bare (001) surface of monoclinic HfO₂, O atom (in HO2; bonded to H and O, and to Hf of the surface; donating an H bond to O) of reacted H2O2 (split into HO2 (on Hf) and H (on O)), coverage 0.95 per nm² | r²SCAN ΔSCF on r²SCAN+rVV10 geometries (remark: its lab check passed, but had no case like this; the surface is metastable, as it has a lower form; other products may be lower; less sure, as electrons probably drifted into a level that the hole pulls down) | BE(O 1s) relative to E_vac of the surface prior to adsorption (single-line experimental calibration) 539.17 eV | ΔEB(O 1s) relative to the substrate line 3.12 eV | O 1s final-state shift vs. the substrate line 0.73 eV
(101)-oriented α-cristobalite SiO₂ with a single-silanol surface concentration of 4.9 × 10¹⁴ cm⁻², O atom (in C7H9O3Ru; bonded to 2 O) of the adsorbed product of the step O-Ru(EtCp)* + O3 → O-Ru(EtCpO3)* (earlier: Ru(EtCp)(dmpd) binds at O-H and loses dmpd as Hdmpd; dmpd = 2,4-dimethylpentadienyl), coverage 0.61 per nm² | HSE06 ΔSCF on r²SCAN+rVV10 geometries (remark: its lab check passed, but had no case like this; the product may have lower forms; less sure, as electrons probably drifted into a level that the hole pulls down) | BE(O 1s) relative to E_vac of the surface prior to adsorption (single-line experimental calibration) 540.44 eV | ΔEB(O 1s) relative to the substrate line 2.49 eV
(0001)-oriented α-Al₂O₃ with its surface hydroxylated to 15.3 bridging OH per nm², surface O atom (bonded to H and 2 Al, and to Hf of the adsorbate; donating 2 H bonds to O; level with the adsorbate-free surface's top heavy atom) beside the adsorbed product of the step O-H* + HfI4 → O-HfI3* + HI, coverage 0.73 per nm² | PBEsol ΔSCF on r²SCAN+rVV10 geometries (remark: its lab check passed, but had no case like this; the product may have lower forms) | BE(O 1s) relative to E_vac of the surface prior to adsorption (single-line experimental calibration) 536.25 eV | ΔEB(O 1s) relative to the substrate line 1.91 eV